Computed values

Compound & Space group & Functional & L* value & CIE 1976 a* coordinate & CIELAB b* (+ yellow, − blue) & CIELAB chroma C* \\
\hline
InTaI$_6$ & C2/m & r2SCAN+rVV10 & 60 & 1 & -2 & 2 \\
Y$_3$RhIr$_2$InSn$_2$ & Amm2 & DFT-r2SCAN & 74 & -3 & -2 & 4 \\